Simulation summary

Crystal  System  Method  Remark  ε(+2/+1) − E_VBM, 4H-SiC [eV]  ε(+1/0) − E_VBM, 4H-SiC [eV]  ε(0/-1) − E_VBM, 4H-SiC [eV]
Si-site vacancy in the interface region of SiO₂ on a 4H-SiC(11̄00) substrate  5.5 Å into the 4H-SiC from interface 1, at a site bonded to 4 C  r2SCAN  one site in one model; the defect moves or rebonds away from this site; the same calculation in HSE06 missed its lab check  0.88  1.67  1.36